Computed values

Formula & Symmetry & Functional & Elastic constant C44 [GPa] & Poisson's ratio (Hill average) & Longitudinal speed of sound in a polycrystal [km/s] & Transverse speed of sound in a polycrystal [km/s] & Elastic Debye temperature [K] & measured \\
\hline
rock-salt ThN & Fm-3m & r²SCAN & 77.71 & 0.291 & 5.104 & 2.772 & 356.2 & Debye temperature 284 K (calorimetric) \\